Relaxed structures from a DFT study of the reaction WCl5 → WCl4* + Cl* (dissociative adsorption) on bare Au(111)

They can include metastable forms and reference structures, such as a clean host or a free molecule. Learned potentials proposed many of the starting structures, and made any amorphous part.

A slab (Au64Cl5W, net moment 1.7 μB), relaxed in r2SCAN+rVV10 with the first 32 atoms held:
70
Lattice="11.5975 0 0 -5.7987 10.0437 0 0 0 25" pbc="T T F"
Au 0 1.674 6
Au 2.899 1.674 6
Au 5.799 1.674 6
Au 8.698 1.674 6
Au -1.45 4.185 6
Au 1.45 4.185 6
Au 4.349 4.185 6
Au 7.248 4.185 6
Au -2.899 6.696 6
Au 0 6.696 6
Au 2.899 6.696 6
Au 5.799 6.696 6
Au -4.349 9.207 6
Au -1.45 9.207 6
Au 1.45 9.207 6
Au 4.349 9.207 6
Au 1.45 0.837 8.367
Au 4.349 0.837 8.367
Au 7.248 0.837 8.367
Au 10.148 0.837 8.367
Au 0 3.348 8.367
Au 2.899 3.348 8.367
Au 5.799 3.348 8.367
Au 8.698 3.348 8.367
Au -1.45 5.859 8.367
Au 1.45 5.859 8.367
Au 4.349 5.859 8.367
Au 7.248 5.859 8.367
Au -2.899 8.37 8.367
Au 0 8.37 8.367
Au 2.899 8.37 8.367
Au 5.799 8.37 8.367
Au 2.882 0.014 10.701
Au 5.8 0.013 10.701
Au 8.698 0.001 10.706
Au 11.584 0.002 10.707
Au -1.456 2.521 10.703
Au 1.438 2.53 10.731
Au 4.34 2.521 10.711
Au 7.245 2.531 10.73
Au -2.899 5.029 10.74
Au -0.016 5.027 10.744
Au 2.88 5.023 10.733
Au 5.803 5.024 10.734
Au -1.458 7.541 10.718
Au 1.443 7.534 10.717
Au 4.342 7.524 10.7
Au 7.238 7.538 10.715
Au 0.007 1.637 13.078
Au 8.672 1.636 13.073
Au 2.902 1.69 13.111
Au 5.776 1.688 13.105
Au -1.461 4.125 13.109
Au 1.472 4.203 13.129
Au 4.339 4.193 13.112
Au 7.206 4.209 13.126
Au 2.917 6.722 13.12
Au 5.759 6.723 13.123
Au -2.979 6.769 13.06
Au 0.053 6.764 13.063
Au -4.367 9.244 13.116
Au 1.446 9.241 13.107
Au 4.34 9.192 13.106
Au -1.463 9.274 13.06
Cl -1.453 6.476 15.417
Cl 0.915 4.066 15.792
Cl 7.773 4.061 15.77
Cl 10.145 1.792 15.908
W -1.45 4.077 15.883
Cl -1.474 4.71 18.057

A slab (Au64Cl5W, net moment 1.7 μB), relaxed in r2SCAN+rVV10 with the first 32 atoms held:
70
Lattice="11.5975 0 0 -5.7987 10.0437 0 0 0 25" pbc="T T F"
Au 0 1.674 6
Au 2.899 1.674 6
Au 5.799 1.674 6
Au 8.698 1.674 6
Au -1.45 4.185 6
Au 1.45 4.185 6
Au 4.349 4.185 6
Au 7.248 4.185 6
Au -2.899 6.696 6
Au 0 6.696 6
Au 2.899 6.696 6
Au 5.799 6.696 6
Au -4.349 9.207 6
Au -1.45 9.207 6
Au 1.45 9.207 6
Au 4.349 9.207 6
Au 1.45 0.837 8.367
Au 4.349 0.837 8.367
Au 7.248 0.837 8.367
Au 10.148 0.837 8.367
Au 0 3.348 8.367
Au 2.899 3.348 8.367
Au 5.799 3.348 8.367
Au 8.698 3.348 8.367
Au -1.45 5.859 8.367
Au 1.45 5.859 8.367
Au 4.349 5.859 8.367
Au 7.248 5.859 8.367
Au -2.899 8.37 8.367
Au 0 8.37 8.367
Au 2.899 8.37 8.367
Au 5.799 8.37 8.367
Au 5.792 0.004 10.713
Au 8.69 0.02 10.739
Au 11.586 0 10.711
Au 1.445 2.514 10.709
Au 4.349 2.519 10.704
Au 7.254 2.51 10.736
Au 10.139 2.518 10.73
Au -0.011 5.026 10.73
Au 2.893 5.031 10.712
Au 5.788 5.033 10.706
Au 8.692 5.025 10.707
Au -1.446 7.53 10.734
Au 1.429 7.529 10.739
Au 4.324 7.547 10.7
Au 7.233 7.536 10.705
Au -2.906 10.039 10.704
Au 0.016 1.618 13.058
Au 2.925 1.66 13.079
Au 5.779 1.669 13.11
Au 8.686 1.663 13.144
Au -1.475 4.2 13.099
Au 1.502 4.201 13.058
Au 4.347 4.187 13.111
Au 7.188 4.2 13.067
Au -2.941 6.743 13.063
Au 0.001 6.713 13.147
Au 2.908 6.712 13.117
Au 5.762 6.717 13.094
Au -4.351 9.207 13.111
Au -1.455 9.227 13.11
Au 1.436 9.213 13.106
Au 4.34 9.189 13.116
Cl 0.539 3.065 15.594
Cl 8.919 2.13 15.79
Cl 8.1 5.348 15.755
Cl -0.326 6.281 15.801
W -1.497 4.206 15.92
Cl -1.335 4.078 18.171

A slab (Au64Cl5W, net moment 1.5 μB), relaxed in r2SCAN+rVV10 with the first 32 atoms held:
70
Lattice="11.5975 0 0 -5.7987 10.0437 0 0 0 25" pbc="T T F"
Au 0 1.674 6
Au 2.899 1.674 6
Au 5.799 1.674 6
Au 8.698 1.674 6
Au -1.45 4.185 6
Au 1.45 4.185 6
Au 4.349 4.185 6
Au 7.248 4.185 6
Au -2.899 6.696 6
Au 0 6.696 6
Au 2.899 6.696 6
Au 5.799 6.696 6
Au -4.349 9.207 6
Au -1.45 9.207 6
Au 1.45 9.207 6
Au 4.349 9.207 6
Au 1.45 0.837 8.367
Au 4.349 0.837 8.367
Au 7.248 0.837 8.367
Au 10.148 0.837 8.367
Au 0 3.348 8.367
Au 2.899 3.348 8.367
Au 5.799 3.348 8.367
Au 8.698 3.348 8.367
Au -1.45 5.859 8.367
Au 1.45 5.859 8.367
Au 4.349 5.859 8.367
Au 7.248 5.859 8.367
Au -2.899 8.37 8.367
Au 0 8.37 8.367
Au 2.899 8.37 8.367
Au 5.799 8.37 8.367
Au 2.89 0.007 10.714
Au 5.792 0.004 10.711
Au 8.693 0.001 10.71
Au 11.587 0.003 10.709
Au 1.442 2.514 10.715
Au 4.339 2.515 10.72
Au 7.24 2.512 10.711
Au 10.139 2.509 10.712
Au -0.008 5.025 10.724
Au 2.893 5.026 10.715
Au 5.787 5.026 10.714
Au 8.687 5.034 10.736
Au -1.466 7.534 10.736
Au 1.446 7.539 10.712
Au 4.341 7.541 10.709
Au 7.243 7.535 10.734
Au -0.005 1.672 13.112
Au 2.887 1.687 13.121
Au 5.783 1.68 13.118
Au 8.68 1.664 13.1
Au -1.453 4.159 13.075
Au 1.454 4.182 13.107
Au 4.33 4.187 13.121
Au 7.208 4.168 13.09
Au -2.913 6.703 13.109
Au 0.02 6.709 13.076
Au 2.898 6.701 13.113
Au 5.759 6.698 13.094
Au -4.371 9.238 13.096
Au -1.457 9.246 13.092
Au 1.448 9.225 13.101
Au 4.339 9.213 13.114
Cl -3.114 6.779 15.721
Cl -1.723 3.849 16.005
Cl 0.111 7.094 16.01
W -1.376 5.792 17.097
Cl 0.23 4.881 18.452
Cl -2.6 6.476 18.847

A slab (Au64Cl5W, net moment 1.7 μB), relaxed in r2SCAN+rVV10 with the first 32 atoms held:
70
Lattice="11.5975 0 0 -5.7987 10.0437 0 0 0 25" pbc="T T F"
Au 0 1.674 6
Au 2.899 1.674 6
Au 5.799 1.674 6
Au 8.698 1.674 6
Au -1.45 4.185 6
Au 1.45 4.185 6
Au 4.349 4.185 6
Au 7.248 4.185 6
Au -2.899 6.696 6
Au 0 6.696 6
Au 2.899 6.696 6
Au 5.799 6.696 6
Au -4.349 9.207 6
Au -1.45 9.207 6
Au 1.45 9.207 6
Au 4.349 9.207 6
Au 1.45 0.837 8.367
Au 4.349 0.837 8.367
Au 7.248 0.837 8.367
Au 10.148 0.837 8.367
Au 0 3.348 8.367
Au 2.899 3.348 8.367
Au 5.799 3.348 8.367
Au 8.698 3.348 8.367
Au -1.45 5.859 8.367
Au 1.45 5.859 8.367
Au 4.349 5.859 8.367
Au 7.248 5.859 8.367
Au -2.899 8.37 8.367
Au 0 8.37 8.367
Au 2.899 8.37 8.367
Au 5.799 8.37 8.367
Au 5.791 0.004 10.712
Au 8.689 0.019 10.737
Au 11.585 0.003 10.714
Au 1.443 2.514 10.711
Au 4.348 2.519 10.703
Au 7.251 2.511 10.733
Au 10.139 2.52 10.733
Au -0.013 5.024 10.734
Au 2.892 5.031 10.712
Au 5.787 5.034 10.705
Au 8.691 5.025 10.705
Au -1.448 7.529 10.733
Au 1.428 7.529 10.737
Au 4.325 7.547 10.7
Au 7.232 7.536 10.705
Au -2.907 10.039 10.704
Au 0.009 1.613 13.059
Au 2.926 1.658 13.075
Au 5.778 1.669 13.109
Au 8.679 1.659 13.139
Au -1.495 4.206 13.103
Au 1.507 4.206 13.057
Au 4.35 4.186 13.111
Au 7.186 4.202 13.069
Au -2.945 6.74 13.068
Au 0.002 6.715 13.14
Au 2.909 6.713 13.117
Au 5.762 6.716 13.099
Au -4.35 9.204 13.111
Au -1.457 9.225 13.109
Au 1.434 9.213 13.105
Au 4.337 9.188 13.117
Cl 0.508 3.028 15.53
Cl 8.867 2.161 15.792
Cl 8.088 5.371 15.814
Cl -0.333 6.276 15.786
W -1.527 4.214 15.905
Cl -1.206 4.04 18.138

A slab (Au64Cl5W, net moment 1.5 μB), relaxed in r2SCAN+rVV10 with the first 32 atoms held:
70
Lattice="11.5975 0 0 -5.7987 10.0437 0 0 0 25" pbc="T T F"
Au 0 1.674 6
Au 2.899 1.674 6
Au 5.799 1.674 6
Au 8.698 1.674 6
Au -1.45 4.185 6
Au 1.45 4.185 6
Au 4.349 4.185 6
Au 7.248 4.185 6
Au -2.899 6.696 6
Au 0 6.696 6
Au 2.899 6.696 6
Au 5.799 6.696 6
Au -4.349 9.207 6
Au -1.45 9.207 6
Au 1.45 9.207 6
Au 4.349 9.207 6
Au 1.45 0.837 8.367
Au 4.349 0.837 8.367
Au 7.248 0.837 8.367
Au 10.148 0.837 8.367
Au 0 3.348 8.367
Au 2.899 3.348 8.367
Au 5.799 3.348 8.367
Au 8.698 3.348 8.367
Au -1.45 5.859 8.367
Au 1.45 5.859 8.367
Au 4.349 5.859 8.367
Au 7.248 5.859 8.367
Au -2.899 8.37 8.367
Au 0 8.37 8.367
Au 2.899 8.37 8.367
Au 5.799 8.37 8.367
Au -0.008 0.015 10.729
Au 2.884 0.004 10.734
Au 5.809 0.007 10.701
Au 8.685 0.002 10.706
Au -1.452 2.526 10.743
Au 4.346 2.506 10.722
Au 7.249 2.522 10.701
Au -2.896 5.025 10.721
Au -0.001 5.019 10.729
Au 2.897 5.026 10.716
Au 5.803 5.024 10.697
Au -4.35 7.542 10.725
Au -1.45 7.525 10.722
Au 1.421 7.524 10.738
Au 4.341 7.536 10.696
Au 1.444 2.498 10.758
Au 1.513 4.168 13.043
Au -1.407 9.235 13.04
Au 3.08 1.734 13.096
Au 5.865 1.675 13.136
Au 8.637 1.672 13.121
Au -0.18 1.75 13.098
Au 4.407 4.216 13.107
Au 7.237 4.168 13.114
Au -2.955 6.66 13.09
Au 2.927 6.727 13.1
Au 5.749 6.663 13.108
Au -4.381 9.074 13.063
Au 1.449 9.207 13.142
Au 4.299 9.204 13.072
Au -1.467 4.258 13.17
Au 0.036 6.729 13.16
Cl 1.429 0.832 14.952
W -0.507 5.899 15.6
Cl 1.435 4.515 15.651
Cl -2.452 7.217 15.74
Cl -1.711 4.098 16.272
Cl 0.639 7.433 16.764

A slab (Au64Cl5W, net moment 1.3 μB), relaxed in r2SCAN+rVV10 with the first 32 atoms held:
70
Lattice="11.5975 0 0 -5.7987 10.0437 0 0 0 25" pbc="T T F"
Au 0 1.674 6
Au 2.899 1.674 6
Au 5.799 1.674 6
Au 8.698 1.674 6
Au -1.45 4.185 6
Au 1.45 4.185 6
Au 4.349 4.185 6
Au 7.248 4.185 6
Au -2.899 6.696 6
Au 0 6.696 6
Au 2.899 6.696 6
Au 5.799 6.696 6
Au -4.349 9.207 6
Au -1.45 9.207 6
Au 1.45 9.207 6
Au 4.349 9.207 6
Au 1.45 0.837 8.367
Au 4.349 0.837 8.367
Au 7.248 0.837 8.367
Au 10.148 0.837 8.367
Au 0 3.348 8.367
Au 2.899 3.348 8.367
Au 5.799 3.348 8.367
Au 8.698 3.348 8.367
Au -1.45 5.859 8.367
Au 1.45 5.859 8.367
Au 4.349 5.859 8.367
Au 7.248 5.859 8.367
Au -2.899 8.37 8.367
Au 0 8.37 8.367
Au 2.899 8.37 8.367
Au 5.799 8.37 8.367
Au 0.003 0.011 10.747
Au 2.877 0.002 10.733
Au 8.701 0.012 10.694
Au 1.434 2.496 10.735
Au 4.327 2.504 10.724
Au 7.243 2.52 10.711
Au -0.028 5.021 10.727
Au 2.892 5.029 10.694
Au 5.796 5.018 10.712
Au 8.68 5.017 10.717
Au -4.336 7.521 10.743
Au -1.468 7.513 10.73
Au 1.439 7.532 10.716
Au 4.355 7.537 10.694
Au -0.001 10.043 10.693
Au -1.457 2.539 10.751
Au 1.458 4.208 13.046
Au -1.432 9.21 13.049
Au 5.805 1.64 13.102
Au 8.63 1.643 13.117
Au 3.004 1.737 13.094
Au -0.164 1.775 13.104
Au 4.31 4.22 13.11
Au 7.151 4.151 13.079
Au 2.912 6.709 13.103
Au 5.733 6.668 13.114
Au 0.063 6.751 13.08
Au -4.347 9.025 13.081
Au 1.461 9.226 13.107
Au 4.314 9.195 13.064
Au -1.497 4.222 13.201
Au -2.893 6.633 13.21
Cl 1.37 0.792 14.981
W -2.108 5.314 15.606
Cl -0.059 6.5 15.732
Cl 7.441 4.161 15.764
Cl -3.131 7.148 16.446
Cl -1.088 3.576 16.611

A slab (Au64Cl5W, net moment 1.4 μB), relaxed in r2SCAN+rVV10 with the first 32 atoms held:
70
Lattice="11.5975 0 0 -5.7987 10.0437 0 0 0 25" pbc="T T F"
Au 0 1.674 6
Au 2.899 1.674 6
Au 5.799 1.674 6
Au 8.698 1.674 6
Au -1.45 4.185 6
Au 1.45 4.185 6
Au 4.349 4.185 6
Au 7.248 4.185 6
Au -2.899 6.696 6
Au 0 6.696 6
Au 2.899 6.696 6
Au 5.799 6.696 6
Au -4.349 9.207 6
Au -1.45 9.207 6
Au 1.45 9.207 6
Au 4.349 9.207 6
Au 1.45 0.837 8.367
Au 4.349 0.837 8.367
Au 7.248 0.837 8.367
Au 10.148 0.837 8.367
Au 0 3.348 8.367
Au 2.899 3.348 8.367
Au 5.799 3.348 8.367
Au 8.698 3.348 8.367
Au -1.45 5.859 8.367
Au 1.45 5.859 8.367
Au 4.349 5.859 8.367
Au 7.248 5.859 8.367
Au -2.899 8.37 8.367
Au 0 8.37 8.367
Au 2.899 8.37 8.367
Au 5.799 8.37 8.367
Au 2.897 0.01 10.714
Au 5.79 0.008 10.713
Au 8.707 0 10.731
Au 1.432 2.513 10.714
Au 4.344 2.533 10.696
Au 7.257 2.512 10.715
Au -2.897 5.035 10.73
Au -0.007 5.034 10.731
Au 2.901 5.026 10.7
Au 5.791 5.024 10.699
Au -4.335 7.517 10.722
Au -1.455 7.541 10.725
Au 1.421 7.514 10.727
Au 4.342 7.538 10.723
Au 5.783 10.042 10.731
Au 10.144 2.499 10.753
Au -1.469 4.145 13.042
Au 1.433 9.201 13.048
Au 0.169 1.728 13.089
Au 2.943 1.735 13.109
Au 5.735 1.734 13.103
Au 8.509 1.734 13.095
Au 1.491 4.223 13.102
Au 4.347 4.227 13.146
Au 7.202 4.235 13.108
Au 2.854 6.656 13.119
Au 5.835 6.658 13.111
Au 4.345 9.019 13.092
Au -4.346 9.191 13.059
Au -1.471 9.292 13.077
Au -2.874 6.728 13.197
Au -0.012 6.726 13.193
Cl 10.124 0.812 14.947
W -1.269 6.729 15.592
Cl -1.299 4.349 15.655
Cl -1.269 9.074 15.77
Cl -3.373 6.697 16.426
Cl 0.722 6.664 16.639

A slab (Au64Cl5W, net moment 1.5 μB), relaxed in r2SCAN+rVV10 with the first 32 atoms held:
70
Lattice="11.5975 0 0 -5.7987 10.0437 0 0 0 25" pbc="T T F"
Au 0 1.674 6
Au 2.899 1.674 6
Au 5.799 1.674 6
Au 8.698 1.674 6
Au -1.45 4.185 6
Au 1.45 4.185 6
Au 4.349 4.185 6
Au 7.248 4.185 6
Au -2.899 6.696 6
Au 0 6.696 6
Au 2.899 6.696 6
Au 5.799 6.696 6
Au -4.349 9.207 6
Au -1.45 9.207 6
Au 1.45 9.207 6
Au 4.349 9.207 6
Au 1.45 0.837 8.367
Au 4.349 0.837 8.367
Au 7.248 0.837 8.367
Au 10.148 0.837 8.367
Au 0 3.348 8.367
Au 2.899 3.348 8.367
Au 5.799 3.348 8.367
Au 8.698 3.348 8.367
Au -1.45 5.859 8.367
Au 1.45 5.859 8.367
Au 4.349 5.859 8.367
Au 7.248 5.859 8.367
Au -2.899 8.37 8.367
Au 0 8.37 8.367
Au 2.899 8.37 8.367
Au 5.799 8.37 8.367
Au -0.003 0.016 10.726
Au 2.899 0.004 10.705
Au 5.775 0.008 10.7
Au 8.703 0.007 10.736
Au 1.441 2.53 10.744
Au 4.338 2.523 10.7
Au 7.241 2.507 10.722
Au -0.01 5.02 10.729
Au 2.887 5.025 10.722
Au 5.784 5.024 10.694
Au 8.688 5.029 10.715
Au -4.351 7.538 10.695
Au -1.432 7.524 10.739
Au 1.438 7.526 10.724
Au 4.341 7.543 10.723
Au 10.14 2.501 10.759
Au -1.532 4.176 13.044
Au 1.386 9.234 13.037
Au 0.159 1.747 13.09
Au 2.942 1.672 13.118
Au 5.715 1.676 13.138
Au 8.499 1.739 13.102
Au 4.343 4.166 13.115
Au 7.172 4.22 13.112
Au -2.944 6.729 13.108
Au 2.934 6.659 13.085
Au 5.833 6.662 13.108
Au 4.367 9.071 13.06
Au -4.319 9.204 13.075
Au -1.47 9.208 13.142
Au 1.445 4.257 13.172
Au -0.061 6.731 13.167
Cl 10.138 0.829 14.948
W 0.525 5.867 15.591
Cl -1.427 4.5 15.66
Cl 2.481 7.172 15.736
Cl 1.714 4.052 16.26
Cl -0.598 7.412 16.767
